DFT results

| compound | system | functional | remark | result |
|---|---|---|---|---|
| clean, dimerized Si<sub>0.5</sub>Ge<sub>0.5</sub>(100) with p(2x2) dimer buckling | surface Ge atom (bonded to Si and 2 Ge, and to Ru of the adsorbate; 0.4 Å below the adsorbate-free surface's top heavy atom) beside intact adsorbed RuCp2, coverage 0.82 per nm² | PBEsol ΔSCF on r2SCAN+rVV10 geometries | its lab check passed, but had no case like this; one random arrangement of the alloy; partly dissociated, with a bond stretched by over 18%; a 3p hole stands in for the 3d one | Ge 3d5/2 BE (vs. E<sub>vac</sub> of the adsorbate-free surface, one-point calibration to experiment) 33.82 eV; ΔE<sub>B</sub>(Ge 3d5/2) relative to the substrate line -0.11 eV |
| bare Ge(100), with buckled dimers (p(2×2)) | surface Ge atom (bonded to 3 Ge, and to Ta of the adsorbate; 0.2 Å below the adsorbate-free surface's top heavy atom) beside reacted Ta(NMe2)5 (split into C8H24N4Ta (on Ge) and C2H6N (on Ge)), coverage 0.78 per nm² | r2SCAN ΔSCF on r2SCAN+rVV10 geometries | its lab check passed, but had no case like this; a 3p hole stands in for the 3d one; other products may be lower | Ge 3d5/2 BE (vs. E<sub>vac</sub> of the adsorbate-free surface, one-point calibration to experiment) 33.60 eV; ΔE<sub>B</sub>(Ge 3d5/2) relative to the substrate line -0.20 eV; Ge 3d5/2 CLS in the initial-state approximation, relative to the substrate peak -0.22 eV; final-state contribution to the Ge 3d5/2 core-level shift relative to the substrate peak 0.02 eV |